First-principles data

compound & space group & case & theory & remark & energy of formation [eV] \\
\hline
NiCuZnAl & P4mm & neutral Zn vacancy, 32-atom cell, from the pure elements & PBEsol & - & 1.60 \\
InAl2NP2 & I-4m2 & neutral aluminum-on-phosphorus antisite, 30-atom cell, chemical potentials of the pure elements & HSE06 & doubtful: it includes the strain energy of another functional's geometry & 3.57 \\
Mg2PtGaO6 & R3 & neutral oxygen-site vacancy (site 1 of 2), 40-atom cell, chemical potentials of the pure elements & r2SCAN & - & 2.31 \\
durangite (NaAlAsO4F) & - & neutral interstitial helium atom, 32-atom cell, chemical potentials of the pure elements & PBEsol & - & 0.91 \\
Ga8N7P & Cm & neutral gallium-site vacancy (site 2 of 6), 32-atom cell, chemical potentials of the pure elements & MACE-MPA-0 (machine-learned potential) & - & 2.94 \\
Pt3Ag5 & R-3m & neutral silver-site vacancy (site 3 of 3), supercell of 32 atoms, under platinum-rich conditions & r2SCAN & - & 0.63 \\
Cd4S3Te & P-4m2 & neutral Te vacancy, 32-atom cell, from the pure elements & LDA & doubtful: it includes the strain energy of another functional's geometry & 2.93 \\
In7P5As2 & P1 & neutral indium-site vacancy (site 5 of 7), 28-atom cell, chemical potentials of the pure elements & r2SCAN+SOC & doubtful: it includes the strain energy of another functional's geometry & 4.39 \\